Simulation summary

tetragonal HfCuAl5 (space group #123), neutral Cu antisite on the Hf site (Cu_{Hf}), 28-atom cell, from the pure elements; r2SCAN-L (remark: doubtful: it includes the strain energy of another functional's geometry); formation energy 1.35 eV
hexagonal NbPdGe (space group #189), neutral Nb antisite on the Ge site (Nb_{Ge}) (next to 3 Nb and 6 Pd), 27-atom cell, from the pure elements; SevenNet-l3i5 (machine-learned potential); formation energy 1.60 eV
trigonal Pt4Cu2Al9 (space group #156), neutral Pt vacancy (V_{Pt}) (site 3 of 4), 45-atom cell, from the pure elements; GGA-PBEsol; formation energy 3.12 eV
monoclinic CsCuAs (space group #12), neutral As vacancy (V_{As}), 36-atom cell, from the pure elements; r2SCAN+SOC (remark: doubtful: it includes the strain energy of another functional's geometry); formation energy 1.76 eV